crystal & symmetry & method & result \\
\hline
Sc$_4$Au$_2$ZnGa & R$\bar{3}$m & r2SCAN & mean interband ε2 from 800 to 2500 nm 11 \\
RbNaNi$_2$Cl$_8$ & R$\bar{3}$ & HSE06 & computed band gap 2.58 eV \\